Simulation summary

Task: estimate the HSE06 result for Ba2CuAgCd2S5 (space group #8).
Answer: atomic volume 24 Å^3/atom

Task: estimate the HSE06+D3(BJ) result for hafnium triselenide (space group #11) (shear strain of +1.5% between the [100] and [010] directions).
Answer: calculated bandgap energy 0.6 eV
Experiment gives unstrained HfSe3 (ZrSe3 type, P21/m) an optical gap of 1.02 eV (diffuse reflectance spectroscopy).

Q: What does HLE17 give for ordered Ge0.5Sn0.5 (space group #187)?
A: The average DOS within approximately ±0.2 eV of the Fermi level is 0.030 states/eV per atom.

Task: estimate the r2SCAN result for PtAu2Zn3 (space group #123).
Answer: density ρ 14.36 g cm⁻³, average nearest-neighbor distance 2.699 Å, unit-cell edge length a 2.919 Å, c lattice constant 10.66 Å and average of the 8 shortest interatomic distances from the Pt site 2.653 Å